Q: What does GGA-PBE give for YAl3O6 in C2/m (-1.2% biaxial strain in the (001) plane) (remark: doubtful)?
A: The hole effective mass (harmonic mean over directions) is 1.662 m_e.